DFT results

crystal; space group; case; method; remark; result
(110)-oriented silicon in which every top surface atom carries one H atom; -; "etch step (*Si)(*SiH)SiCl2 → the surface without it + SiCl2(g) (SiCl2 leaving; once the site has reacted with 1 HCl), 1.25 nm² supercell"; transition-state theory on rev-vdW-DF2//r2SCAN+rVV10; r2SCAN+rVV10 missed its lab check on barriers; "log10 of the first-order rate constant (s⁻¹) for crossing the reaction barrier at 25 °C -8.9; log10 of the first-order rate constant (s⁻¹) for crossing the reaction barrier at 250 °C 1.0; log10 of the first-order rate constant (s⁻¹) for crossing the reaction barrier at 600 °C 6.2"
gas-phase reaction ReF → Re + F; -; -; ωB97M(2)//PBE0-D3(BJ); a ground state's spin is unsure; bond dissociation enthalpy (BDE) at 298 K 407.9 kJ/mol
clean (100)-oriented TiN surface; -; "bis(ethylcyclopentadienyl)ruthenium adsorbed on a full inhibitor layer of thiophene (bound by thiophene → C4H3S* + ½ H2; 3.9 per nm²), 1.78 nm² surface unit cell"; transition-state theory on rev-vdW-DF2//r2SCAN+rVV10; "not checked against measurements; with estimated vibrations"; "Arrhenius parameter Ea of molecular desorption at 250 °C 0.68 eV; log10 k_des (k_des in s⁻¹) for desorption of the intact molecule at 150 °C 10.1; log10 k_des (k_des in s⁻¹) for desorption of the intact molecule at 250 °C 11.6; log10 k_des (k_des in s⁻¹) for desorption of the intact molecule at 350 °C 12.7"
reduced-density amorphous InGaZnO₄ (ρ = 5.24 g cm⁻³); -; "H atom (neighbours Ga at 1.53 Å (which has 3 O); nearest O at 2.56 and 2.62 Å) at interstitial H (charge -1; as H on metal; nearest metals Ga at 1.5 Å, Ga at 2.8 Å, Zn at 3.0 Å, Ga at 3.1 Å and Zn at 3.7 Å)"; HSE06 on r2SCAN geometries; "such values missed their lab check, which had only other elements; a learned potential made the glass; usually not the lowest form at this charge"; "²H QCC (C_Q) 0.078 MHz; asymmetry ηQ of the quadrupole coupling tensor 0.02"
bare m-HfO₂(001) in a rearranged geometry after 1:2 exchange of oxygen for chlorine at 0.9 O sites/nm²; -; surface unit cell of 1.05 nm²; HSE06//r2SCAN+rVV10; -; "E_VBM − E_vac for the upper half of the slab -8.91 eV; LUMO level of the upper half of the slab relative to vacuum -3.06 eV"
adsorbate-free Ru (0001) facet; -; "Cl atom (in Cl3Hf; bonded to Hf, and to Ru of the surface; one of 2 alike) of the adsorbed product of the step HfCl4 → HfCl3* + Cl*, surface coverage 0.99 nm⁻²"; RPBE ΔSCF on r2SCAN+rVV10 geometries; "not checked against measurements; the product may have lower forms"; ΔEB(Cl 2p3/2) relative to Hf-bonded Cl in HfCl₄ gas with the surface's pre-adsorption work function added -2.02 eV
gaseous Al(OEt)2; -; name: diethoxoaluminium; PBE0-D3(BJ)//ωB97X-D3(BJ); not checked against measurements; "ionisation energy (vertical) 8.00 eV; adiabatic ionization potential with rearrangement of the cation 6.69 eV; vertical electron affinity 0.98 eV; EA (adiabatic) 1.43 eV; vertical photodetachment energy of the anion 1.83 eV"
gaseous In(NH2)2; -; name: diamidoindium; ωB97M-V without VV10//ωB97X-D3(BJ); -; total dipole moment 0.90 D
bare (110) face of molybdenum; -; "HfCl4 adsorbed on a full inhibitor layer of 3-hexyne (bound by hexyne → C6H9* + ½ H2; 3.3 per nm²), 1.54 nm² surface unit cell"; r2SCAN+rVV10; not checked against measurements; adsorption energy of the intact molecule, negative when bound -0.52 eV
cubic SrTiO3; Pm-3m; interstitial F; DFT-HSE06; "a lower state may be missing; the host's gap is unsure; this method missed its lab check"; "(+/−) level relative to the valence band maximum 2.13 eV; (+/−) level's depth below the conduction band minimum 1.20 eV"
N,N'-dimethylacetamidinate (Me-amd) adlayer on Ni/Si-terminated NiSi(111); -; 1.16 nm² cell, Me-amd: N,N'-dimethylacetamidinate; optB88-vdW//rev-vdW-DF2; "not checked against measurements; a forced packing, past saturation"; "Ē_f per adsorbate (θ = 4.3 nm⁻², zero of energy: CH₄(g), NH₃(g), H₂(g)) 3.49 eV; Ē_f per adsorbate (θ = 5.2 nm⁻², zero of energy: CH₄(g), NH₃(g), H₂(g)) 4.20 eV"
α-cristobalite SiO₂(101) slab bearing 4.9 single silanols (≡Si-OH) per square nanometer of surface; -; "band of the bend of OH bonded to Hf (mixed with the torsion of OH bonded to Si; one mode per cell) at the reacting site after the step O-HfCl3* + H2O → O-HfCl2(OH)* + HCl (earlier: HfCl4 binds at O-H and loses Cl as HCl), 1.6 nm² supercell"; rev-vdW-DF2; "such values missed their lab check in r2SCAN+rVV10; the product may have lower forms"; ν̃_harm 615 cm⁻¹
amorphous oxide with a metal composition of In:Ga:Zn = 2:1:3; -; O atom (bonded to 1 In, 1 Ga and 2 Zn at 1.88 to 2.21 Å), undefected host, quenched structure no. 1; HSE06 on r2SCAN geometries; "such values missed their lab check; a learned potential made the glass"; ¹⁷O QCC (C_Q) 2.66 MHz
copper; #225; freestanding 0.62-nm-thick (111)-oriented thin film, 3 atomic planes, ordered array of 9 N adatoms per nm² on the upper surface, at 300 K, current flow in the [101̄] direction, resolved by projecting onto atom-centered spheres; DFT-r2SCAN; the adsorbed layer is unstable against desorbing as molecules; "fraction of the ballistic conductance carried by the adsorbed N atoms 15.4 %; fraction of the ballistic conductance carried by layer 1 from the top 27.6 %; fraction of the ballistic conductance carried by layer 2 from the top 25.8 %; fraction of the ballistic conductance carried by layer 3 from the top 31.2 %"
incoming H atom adsorbed on Rh(211) with 9.4 NH per nm² already on the surface; -; 1.07 nm² surface supercell; rev-vdW-DF2; -; "sum of net atomic Bader charges over the adsorbate -0.16 e; adsorption-induced work function change 0.08 eV; highest-frequency harmonic mode of the adsorbate 1335 cm⁻¹"
gas-phase ion-pair formation e⁻ + PMe2 → PMe⁺ + CH3⁻ + e⁻; -; -; PBE0-D3(BJ)//ωB97X-D3(BJ); not checked against measurements; Eth (thermochemical, 0 K) 11.84 eV